Calculated properties

hydroxylated α-cristobalite SiO2(101) (single silanols, 4.9 OH/nm²), N atom (in C10H31N5Ta; bonded to H, 2 C and Ta) of reacted Ta(NMe2)5 (turned into C10H31N5Ta (with H from the slab, on O)), adsorbate coverage of 0.61 per nm²
functional: HSE06 ΔSCF on r2SCAN+rVV10 geometries
remark: its lab check passed, but had no case like this; other products may be lower
core-level N 1s binding energy (from the vacuum level of the adsorbate-free surface, calibrated to one measured line): 405.21 eV

a-Si3N4 with 4.3 NH2/nm² and 4.3 NH/nm², surface N atom (bonded to 3 Si, and to W of the adsorbate; 1.5 Å below the adsorbate-free surface's top heavy atom) beside intact adsorbed WF6, adsorbate coverage of 0.86 per nm²
functional: r2SCAN ΔSCF on r2SCAN+rVV10 geometries
remark: its lab check passed, but had no case like this; one small patch, and a learned potential made the glass; the surface is metastable, as it has a lower form; partly dissociated, with a bond stretched by over 18%
core-level N 1s binding energy (from the vacuum level of the adsorbate-free surface, calibrated to one measured line): 402.23 eV
core-level N 1s binding-energy shift (relative to the substrate's own line): 1.21 eV
initial-state part of the N 1s shift (relative to the substrate's own line): 1.62 eV
final-state (screening) part of the N 1s shift (relative to the substrate's own line): -0.41 eV